DFT results

When a dilute Cu solute in EuCo2As2 (I4/mmm) is calculated with r²SCAN (remark: it replaces Co), the ΔH_soln (at solute saturation) is 0.35 eV and the solute-induced volume change is 2.9 Å³ per solute atom.
We ran r²SCAN on dilute-limit Hf incorporation in NbAs (niobium monoarsenide) (I4_1md, #109) (remark: it replaces Nb) and found that its ΔH_soln (at solute saturation) is 0.32 eV and its solute-induced volume change is 4.0 Å³ per solute atom.
We ran r²SCAN on dilute-limit Ag incorporation in L12 scandium trialuminide (Pm-3m, #221) (remark: it replaces Al) and found that its ΔH_soln (at solute saturation) is -0.15 eV and its solute-induced volume change is 2.3 Å³ per solute atom.
When dilute-limit Si incorporation in Hf2Ga (I4/mcm, #140) is calculated with r²SCAN (remark: it replaces Ga), the ΔH_soln (at solute saturation) is 0.00 eV and the solute-induced volume change is -3.1 Å³ per solute atom.